Lu₃Ru₉Ge₂B₄ (P6/mmm, No. 191) was studied in r²SCAN, where its heat of formation equals -0.49 eV per atom.
ZrTiW (Imma, No. 74) was studied in PBE, where its shear modulus μ equals 36 GPa and its Young's modulus (Y) equals 100 GPa.
Within r²SCAN, UReB₄ (Pbam, No. 55) (spin-restricted) is found to have a calculated VBM–CBM gap of 0.00 eV.
CaUN₂ (R3̄m, No. 166) was studied in r²SCAN (remark: the magnetic order is undecided), where its maximum local magnetic moment equals 1.51 Bohr magnetons, its magnetic polarization J equals 0.38 T, its unsigned degree of spin polarisation at EF equals 81 % and its energy of the lowest non-ferromagnetic order relative to the ferromagnetic state equals 2 meV per magnetic atom.
DyCo2Ge2 (I4/mmm) was studied in PBE, where its mean atomic volume equals 15.8 Å3/atom.
CrO₂F₂ (Fdd2, No. 43) was studied in HSE06, where its calculated VBM–CBM gap equals 4.34 eV.
Within an optimally tuned hybrid, Sc₂O₂(SO₄) (I222, No. 23) is found to have a calculated VBM–CBM gap of 7.15 eV.
VSiF₆ (P3̄1c, No. 163) was studied in r2SCAN+U (remark: the magnetic order is undecided), where its net magnetization equals 0.38 μB per atom.